Calculated properties

At the r²SCAN level, AlB2O4F (Cm) shows a density of 3.20 g/cm³, an energy above competing phases of 108 meV/atom and a cohesive energy of 6.37 eV/atom.

According to r²SCAN, Cd(CN)2 (P-3m1) has a net magnetic moment of 0.00 μB/atom.

According to r²SCAN, Tc2OsC (P-6m2) has a volume of 12.0 Å³/atom.

At the GGA-PBE level, Cu2B2S3 (C2/m) shows a density of 3.96 g/cm³, an energy above competing phases of 92 meV/atom and a cohesive energy of 4.32 eV/atom.

At the HSE level, LiTl2GaF6 (Fm-3m) shows a calculated band gap of 5.46 eV.

According to r²SCAN, Tm2PdGe3 (P6/mmm) has a formation energy of -0.82 eV/atom.

According to r²SCAN, TlBa2NbO6 (C2/m) has a formation energy of -2.60 eV/atom.

According to PBEsol+DMFT at 600 K with J = 0.4 eV and a fixed double counting, paramagnetic, Y6Co6Ni16Al (Fm-3m) (j: 0.4, double counting: fixed, kelvin: 600) has a paramagnet's gap by DMFT of 0.0 eV, a mass enhancement by DMFT of 1.7, an electronic heat capacity coefficient γ by DMFT, per formula unit of 87.9 mJ/(mol K²), a paramagnet's largest lasting local moment along one axis by DMFT of 0.5 μB and a largest instantaneous local moment along one axis by DMFT of 1.41 μB.

At the HSE level, Fr3SnBr5 (P4/mmm) shows a calculated least direct gap of 1.36 eV.

At the r²SCAN level, Rb4Au7Sn2 (R-3m) shows a density of 8.22 g/cm³, an energy above competing phases of -24 meV/atom, a cohesive energy of 2.96 eV/atom and a states at Fermi level of 0.26 per eV per atom.

According to r²SCAN, Ba2Bi2O5 (P21/c) has a volume of 18.9 Å³/atom.

According to HSE, NaBi(CO3)2 (R32) has a volume of 12.9 Å³/atom.